According to r2SCAN+rVV10, C18H4F4N4S4 (space group P-1) has a calculated band gap Eg of 1.21 eV.